polar orthorhombic HfO2 [Pca21], diffusion of O-site C via O vacancies, q = -2; HSE06; migration barrier along [0 0 1] 3.12 eV; maximum E_saddle among steps that move the dopant 3.12 eV
monoclinic ZrO2, Sn interstitial migration, q = +4; HSE06 (remark: this method missed its lab check); migration barrier along [1 0 1] 2.06 eV
α-quartz GeO2, S interstitial migration, q = 0; CCSD(T) embedded in RPA+ (remark: this method missed its lab check); migration barrier along [0 0 1] 1.05 eV
WS2 [P63/mmc], F migration by the interstitial mechanism, bulk 2H, charge -1; HSE06 (remark: r2SCAN's barrier changed by -0.12 eV from the smaller supercell to the larger, so it may not be converged in the cell's size); migration energy in the (0 0 1) plane 1.26 eV
hexagonal BN [P63/mmc], In interstitial migration, q = +1; r2SCAN; migration energy in the (0 0 1) plane 0.14 eV
4H-SiC, Sb interstitial migration, q = +3; CCSD(T) embedded in RPA+ (remark: this method missed its lab check); diffusion barrier in the (0 0 1) plane 3.79 eV
anatase TiO2, Ar interstitial migration, q = 0; RPA+ on HSE06's orbitals (remark: this method missed its lab check); Em (3D) 0.60 eV
diamond-cubic Ge [Fd-3m], B interstitial migration, q = +1; r2SCAN; Em (3D) 0.54 eV
triclinic Ni8GeSi7 [P-1], Ni interstitial migration, path: the easiest; r2SCAN on a learned potential's paths; migration energy 2.13 eV
zinc-blende AlAs, Ge interstitial migration, q = +2; RPA+ on r2SCAN's orbitals; Em (3D) 1.59 eV
ZnO [P63mc], Cu migration by the interstitial mechanism, wurtzite, charge +1; HSE06; migration energy in the (0 0 1) plane 0.34 eV
zinc-blende ZnTe [F-43m], W interstitial migration, q = 0, unpaired electrons: 4; HSE06 (remark: The search reached its limit of time before it had tried every likely hop, so a lower path is likelier than usual); Em (3D) 0.85 eV